Simulation summary

| Formula | Symmetry | Theory | V/N [A^3/atom] |
|---|---|---|---|
| Ti4Bi3 | I-43d | r2SCAN meta-GGA | 22.0 |
| NiPt₃Si₄ | P2₁/m | r2SCAN meta-GGA | 14.3 |
| CrCo2Zn | P4/mmm | r2SCAN meta-GGA | 11.7 |
| Na₂Ni(NH₃)₂(NH₂)₄ | I4/m | r²SCAN+rVV10 | 8.6 |